Calculated properties

At the HSE06 level, MgIn2GeN4 (space group Pmn21, No. 31) shows a calculated VBM–CBM gap of 2.10 eV.